With r2SCAN, we obtain for O in an interstitial site at the Σ5 (310)[001] symmetric tilt grain boundary of fcc Cu (40-site bicrystal (narrowest width 3.6 Å, GBs 12 Å apart) with one O per 0.20 nm² of GB, stretched normal to the GB plane at 0 K with the lateral cell vectors frozen, strain defined with respect to the clean GB cell's length) a distance between the Cu-O neighbours that the load stretches most (at 0% strain) of 2.04 Å and a largest void radius at 0% strain (measured to the nearest nucleus) of 2.1 Å.